{"formula": "tetragonal Bi3 Ga1 Hf2", "sg": "#115", "case": "-3% biaxial strain in the (001) plane", "xc": "DFT (PBEsol)", "density of states within about 0.2 eV of the Fermi level [states/eV per atom]": 0.398, "energy relative to the unstrained cell [meV/atom]": 24.93, "mean in-plane stress, positive in tension [GPa]": -6.089}
{"formula": "rhombohedral F6 Ni1 Zr1", "sg": "#148", "xc": "DFT (PBEsol)", "remark": "without LO-TO splitting", "highest zone-center phonon frequency [cm⁻¹]": 651}
{"formula": "hexagonal Ga1 Hf2 N1", "sg": "#194", "xc": "DFT (PBEsol)", "bulk modulus [GPa]": 172}
{"formula": "monoclinic ordered ZnGeP0.5As1.5", "sg": "#5", "xc": "MS1", "formation energy [eV per atom]": -0.2}
{"formula": "monoclinic Ag1 Li1 P2", "sg": "#12", "xc": "DFT (PBEsol)", "shear modulus (Hill average) [GPa]": 22.03, "Young's modulus (Hill average) [GPa]": 55.74, "Poisson's ratio (Hill average)": 0.265, "longitudinal speed of sound in a polycrystal [km/s]": 4.136, "transverse speed of sound in a polycrystal [km/s]": 2.339, "elastic Debye temperature [K]": 294.3}
{"formula": "tetragonal Bi2 Mg1 O6", "sg": "#136", "case": "+3% uniaxial strain along [001], other dimensions held", "xc": "N12", "lowest optical phonon at the zone centre (negative if imaginary) [cm⁻¹]": 53.07}
{"formula": "cubic Hf1 Ir1 Mg1 Rh1", "sg": "#216", "xc": "BEEF-vdW", "formation energy [eV per atom]": -0.9}
{"formula": "cubic Mn1 Ni4 Sc1", "sg": "#216", "xc": "PBEsol+DMFT", "largest lasting moment of a d shell in the paramagnet [μB]": 3.786, "largest instantaneous moment of a d shell [μB]": 3.893}
{"formula": "In2Al2PSb3", "sg": "R3m", "case": "-2% biaxial strain in the (0001) plane", "xc": "AM05", "density of states within about 0.2 eV of the Fermi level [states/eV per atom]": 0.050, "energy relative to the unstrained cell [meV/atom]": 7.761, "mean in-plane stress, positive in tension [GPa]": -2.211}
{"formula": "tetragonal Mo1 Si1 V2", "sg": "#131", "xc": "DFT (PBEsol)", "elastic constant C33 [GPa]": 431.6, "elastic constant C44 [GPa]": 113.2, "Poisson's ratio (Hill average)": 0.267, "longitudinal speed of sound in a polycrystal [km/s]": 7.498, "transverse speed of sound in a polycrystal [km/s]": 4.226, "elastic Debye temperature [K]": 592.2}
{"formula": "orthorhombic ordered Al0.5In0.5P0.25As0.25Sb0.5", "sg": "#42", "case": "-2% uniaxial strain along [100]", "xc": "HSEsol", "volume [Å³ per atom]": 27}
{"formula": "Nb2Zr2C3", "sg": "R3m", "xc": "PET-OMAD-S (machine-learned potential)", "volume [Å³ per atom]": 13}
{"formula": "trigonal Al2 Mg2 S3 Te2", "sg": "#164", "case": "-0.8% biaxial strain in the (0001) plane", "xc": "r2SCAN+D3(BJ)", "energy relative to the unstrained cell [meV/atom]": 1.154, "mean in-plane stress, positive in tension [GPa]": -0.986}
{"formula": "tetragonal ordered LaCoSn0.5Si0.5", "sg": "#99", "xc": "PBEsol+DMFT", "theoretical band gap [eV]": 0.0}
{"formula": "monoclinic ordered In1.5Al0.5S3", "sg": "#8", "xc": "HSE06+D3", "theoretical smallest direct gap [eV]": 2.004}
{"formula": "rhombohedral Ga5 In2 P6 Sb1", "sg": "#160", "xc": "r2SCANh", "volume [Å³ per atom]": 23}